We ran r2SCAN on HSE06 geometries on the complex formed by a C interstitial and a C interstitial in diamond cubic Si (Fd3̄m) (charge -1, spin 1/2, about Cs symmetry, nucleus: Si with 2 C at 1.78 to 1.86 Å and 3 Si at 2.32 to 2.48 Å, 1.86 Å from the atom with the most spin, mean of 2 alike) and found that its integrated spin magnetization in the atom's Voronoi volume is 0.008 electrons.
We ran r2SCAN on HSE06 geometries on S substituting for O in baddeleyite-type HfO₂ (charge +3, spin 1/2, on the O site with 3 Hf at a mean 2.08 Å, about C1 symmetry, nucleus: S with 2 O at 1.70 to 1.98 Å and 3 Hf at 2.49 to 2.84 Å, part of the defect and with the most spin) (remark: this charge is never the stable one) and found that its integrated spin magnetization in the atom's Voronoi volume is 0.479 electrons.
We ran r2SCAN on HSE06 geometries on the complex formed by As substituting for Si and the C self-interstitial in 4H-SiC (4H polytype, charge 0, spin 1/2, on the hexagonal site of Si, about Cs symmetry, nucleus: C with 4 Si at 1.85 to 1.89 Å, 3.72 Å from the atom with the most spin, mean of 2 alike) and found that its integrated spin magnetization in the atom's Voronoi volume is 0.024 electrons.
When Al on Si's site in β-Si3N4 (P63/m) (charge 0, spin 1/2, about Cs symmetry, nucleus: Si with 4 N at 1.73 to 1.74 Å, 3.36 Å from the atom with the most spin, mean of 4 alike) is calculated with r2SCAN on HSE06 geometries, the integrated spin magnetization in the atom's Voronoi volume is 0.000 electrons.